DFT results

| Formula | Symmetry | Case | Method | Remark | Result |
|---|---|---|---|---|---|
| interstitial H near the interface of nitrided SiO2 on the polar faces of 4H-SiC | - | 2.1 Å into the 4H-SiC from interface 2, the C face, (000-1), of 4H-SiC against nitrided SiO2, bonded to 1 C at charge +1, bonded to 1 C at charge -1 | HSE06 | one site in one model; shallow levels aren't counted | lowest-formation-energy charge state with the Fermi level at the valence band edge of 4H-SiC 1 e; equilibrium charge state at EF = EC in 4H-SiC -1 e |
| alpha-quartz SiO2 | P3221 | Ir on Si's site, net spin 2 μB at charge -1 and 1 μB at charge -2 | r²SCAN | such energies were too low in their lab check | vertical defect-to-conduction-band transition energy, initial charge -2 2.03 eV; Eem^vert (h⁺ capture, initial q = -2) 4.58 eV |
| transition state of the gas-phase reaction MoH2Cp2 + Si(OH)(OSiH3)3 → MoH(OSi(OSiH3)3)Cp2 + H2 | - | singlet path; second reactant: a molecular model of a lone silanol; surface modeled: silica | ωB97X-D3(BJ) | - | forming H–H bond length 0.79 Å; Mayer bond order of the nascent H–H bond 0.77 |
| monoclinic HfO2 | P21/c | Si on Hf's site next to interstitial F, charge -1, C1 symmetry, local vibrational mode: the highest of 4, shared by the defect's Si and F | r²SCAN | its lab check passed, but had no case like this | isotopic shift Δν in the harmonic approximation (³⁰Si relative to ²⁸Si at the Si atom of the defect) -16.5 cm⁻¹; Δω_harm (¹⁶O → ¹⁸O at an O site 1.60 Å from the defect Si) -5.7 cm⁻¹ |
| wurtzite AlN | P63mc | interstitial N, charge -3, atom: N with 5 Al at 1.78 to 2.03 Å, part of the defect | PBEsol ΔSCF on r²SCAN geometries | such values missed their lab check | N 1s core-electron binding energy shift (ΔCEBE) relative to the pristine lattice -3.53 eV |
| perovskite SrTiO₃ with 5 Ti replaced by Hf in a supercell of 8 formula units | - | single SQS cell clamped at its stress-free shape and volume, P1 space group, pseudocubic setting with a ≤ b ≤ c, one domain, T = 0 K | LDA | the same calculation in r2SCAN+rVV10 missed its lab check; the cell is polar, so this may be a frozen ferroelectric's response; omits the quantum motion that keeps real SrTiO3 non-polar | lowest principal static dielectric constant 39.1; middle eigenvalue of the static dielectric tensor 41.8; highest principal value of the static permittivity tensor 59.5 |
| Si(110) surface with all other sites capped by H | - | band of the bend of SiH bonded to three Si (6 modes per cell) at the reacting site after the step AsH3(g) → AsH2* + H* (at two bonded surface atoms (bare Si and bare Si)), simulation cell of 1.3 nm² | r²SCAN+rVV10 | the product may have lower forms | lower end of the band's harmonic frequency range 610 cm⁻¹; maximum harmonic wavenumber among the band's modes 654 cm⁻¹ |
| splitting of Si(CH₃)₃–CH₃ (a cluster mimicking low-k organosilica) at the Si–C bond by OH⁻ under aqueous conditions | - | explicit solvation by 3 extra waters, 1 molar etchant, direct channel, not via an adduct | DLPNO-CCSD(T)/CBS//B3LYP-D4 plus ωB97M-V/SMD solvation | this method missed its lab check | Gibbs free energy of association of the separated reactants into the reactant complex at 25 °C 29.7 kJ/mol; Gibbs energy of the transition state relative to the separated reactants (Si-O forms, Si-C breaks and 2 H transfers, 25 °C) 176.3 kJ/mol; Gibbs free energy of the product complex relative to the separated reactants at 25 °C -83.3 kJ/mol |